Calculated properties

pyrochlore Er2O7Ru2 by r2SCAN -> elastic constant (C11) 357 GPa, elastic constant (C12) 146 GPa, elastic constant (C44) 96.6 GPa
Hf3Ni (space group Pm-3n, #223) by r2SCAN (remark: elastically unstable) -> elastic constant (C11) 191 GPa, elastic constant (C12) 94.2 GPa, elastic constant (C44) -9.6 GPa
AuPtTe4 (space group C2/m, #12) by r²SCAN+rVV10 -> elastic constant (C44) 51.0 GPa, elastic constant (C55) 39.3 GPa, elastic constant (C66) 23.0 GPa, elastic constant (C15) -30.4 GPa, elastic constant (C25) 5.8 GPa, elastic constant (C35) -12.1 GPa
C4H8Cl3MoO2 (space group P-1, #2) by r²SCAN+rVV10 -> elastic constant (C11) 22.2 GPa, elastic constant (C12) 14.0 GPa, elastic constant (C13) 6.5 GPa, elastic constant (C22) 22.4 GPa, elastic constant (C23) 6.0 GPa, elastic constant (C33) 27.8 GPa
ordered NiGa0.75Al0.25 (space group R3, #146) by r2SCAN -> elastic constant (C15) -0.8 GPa
Ni3Ge (space group I4/mmm) by r2SCAN -> elastic constant (C11) 283 GPa, elastic constant (C12) 169 GPa, elastic constant (C13) 190 GPa, elastic constant (C33) 267 GPa, elastic constant (C44) 105 GPa, elastic constant (C66) 92.5 GPa
AlMo2V2 (space group C2/m, #12) by r2SCAN -> elastic constant (C11) 312 GPa, elastic constant (C12) 125 GPa, elastic constant (C13) 125 GPa, elastic constant (C22) 299 GPa, elastic constant (C23) 167 GPa, elastic constant (C33) 284 GPa
AgMg5S6 (space group C2/m, #12) by r2SCAN -> elastic constant (C44) 45.9 GPa, elastic constant (C55) 37.3 GPa, elastic constant (C66) 45.7 GPa, elastic constant (C15) 9.8 GPa, elastic constant (C25) 2.2 GPa, elastic constant (C35) 5.6 GPa